hydroxyl-covered monoclinic HfO2(-111) with OH densities of 2.3 nm⁻² (terminal) and 2.3 nm⁻² (bridging), Hf atom (bonded to 4 O, and to 2 O of the surface) of intact adsorbed Hf(OMe)4, surface concentration Γ = 0.76 nm⁻² by r2SCAN ΔSCF on r2SCAN+rVV10 geometries (remark: its lab check passed, but had no case like this; a bond of the surface opens; less sure for a transition metal in a compound) => Hf 4f7/2 binding energy shift relative to the substrate peak 0.11 eV, initial-state part of BE(Hf 4f7/2) − BE(substrate Hf 4f7/2) -0.25 eV, Hf 4f7/2 final-state shift vs. the substrate line 0.36 eV